* CdPbH3F3 (#47): DFT-PBEsol density of states N(E) averaged over approximately EF ± 0.2 eV 0.175 states/eV per atom
* FeCoB (#46): DFT-PBEsol net magnetization 0.96 μB/atom